Compound; Symmetry; Method; G [GPa]; Young's modulus (Y) [GPa]; Poisson coefficient; Mass per unit volume [g/cm^3]; Bulk modulus [GPa]; Universal anisotropy; observed
Sr2Rh4SnBi3; P-4m2; DFT-r2SCAN; 22.9; 63.2; 0.38; 9.40; 88.2; 0.30; -
intermetallic Ti4TaPt5; P4/mmm; DFT-r2SCAN; 105; 271; 0.30; 14.4; 221; 0.93; -
Ge2La2OSc2; I4/mmm; DFT-r2SCAN; 55.1; 135; 0.22; 5.73; 79.5; 0.37; -
BaLa5Sb6; C2/m; r2SCAN+rVV10; 23.7; 61.6; 0.30; 6.00; 51.5; 2.6; -
AsIrLa4S2; P2/m; r2SCAN+rVV10; 34.8; 90.1; 0.30; 6.82; 73.1; 0.41; -
O24P6Sb3Ti; R3; r2SCAN+U; 42.2; 101; 0.19; 3.56; 54.7; 0.62; -
intermetallic Fe4Co3Rh; P4/mmm; DFT-r2SCAN; 104; 266; 0.28; 8.72; 200; 0.61; -
GeTe6V; C2/m; r2SCAN+rVV10; 15.7; 39.0; 0.24; 6.28; 22.4; 2.1; -
intermetallic MnRu4Al3; P4/mmm; DFT-r2SCAN; 130; 325; 0.26; 8.50; 221; 0.16; -
intermetallic Mg5Pd4Al4; I4/m; DFT-r2SCAN; 28.5; 76.9; 0.35; 4.86; 86.3; 5.7; -
KNaO5PrTa; P4/nmm; DFT-r2SCAN; 40.0; 103; 0.29; 5.60; 80.3; 0.68; -
zirconium nickel nitride (Zr4Ni2N); Fd-3m; DFT-r2SCAN; 74.2; 192; 0.29; 7.29; 155; 0.09; -
Y2Mo2Ge2C; C2/m; DFT-r2SCAN; 73.1; 186; 0.27; 6.91; 136; 0.60; -
magnesium indium nitride (Mg2InN); P63/mmc; DFT-r2SCAN; 22.8; 61.2; 0.35; 4.34; 62.9; 15; -
magnesium nitride (Mg3N2); P63/mmc; DFT-r2SCAN; 79.6; 195; 0.22; 2.68; 116; 0.16; Mg3N2 (cubic, Ia-3): density = 2.71 g/cm³ (298 K)
As2CNZr4; P-3m1; DFT-r2SCAN; 111; 274; 0.24; 6.94; 173; 0.26; -
Ca5ZnGa4; P4/mmm; DFT-r2SCAN; 27.2; 66.8; 0.23; 3.72; 41.0; 1.9; -
cobalt nickel platinum nitride (CoNi2PtN); P4/mmm; DFT-r2SCAN; 90.0; 240; 0.33; 11.8; 237; 0.24; -
potassium manganese bromide (K4MnBr6); R-3c; r2SCAN+U+rVV10; 10.7; 26.9; 0.26; 3.29; 18.6; 0.11; density = 3.18 g/cm³ (K4CdCl6 type, powder, 298 K, pycnometry and X-ray)
niobium boride (Nb2B3); Cmcm; DFT-r2SCAN; 220; 527; 0.20; 7.19; 288; 0.10; -
Cu5S4; I-42m; DFT-r2SCAN; 29.4; 79.6; 0.35; 5.03; 90.1; 0.26; -
indium selenide (In3Se4); R-3m; r2SCAN+rVV10; 20.0; 51.5; 0.29; 6.22; 37.0; 1.2; -
hafnium zirconium arsenide (HfZr3As4); P3m1; DFT-r2SCAN; 71.1; 180; 0.27; 7.68; 128; 0.88; -
holmium ruthenium germanide (Ho3Ru2Ge3); Cmcm; DFT-r2SCAN; 62.4; 158; 0.27; 9.65; 113; 0.16; -
tungsten manganese phosphide (WMnP); Pnma; DFT-r2SCAN; 111; 286; 0.29; 11.9; 221; 0.48; -
intermetallic MnZnSn4; I4/mcm; DFT-r2SCAN; 17.6; 47.5; 0.35; 7.38; 53.2; 1.8; -
intermetallic Y2PdZn; P4/mmm; DFT-r2SCAN; 34.7; 90.9; 0.31; 6.60; 78.6; 0.06; -
La3RhPd2InSn2; Amm2; DFT-r2SCAN; 33.1; 88.3; 0.33; 8.42; 87.6; 0.23; -
yttrium nickel antimonide (Y12Ni6Sb); Im-3; DFT-r2SCAN; 27.6; 71.8; 0.30; 5.54; 59.9; 0.00; -
SrNi(CO3)2; R-3; r2SCAN+U; 37.0; 98.7; 0.33; 3.89; 93.1; 2.6; -
Cr2Mn3O24P6Sn; P1; r2SCAN+U; 46.6; 126; 0.35; 3.68; 137; 0.61; -
C12H17NO3S; P-1; r2SCAN+rVV10; 6.5; 16.7; 0.28; 1.41; 11.8; 1.4; -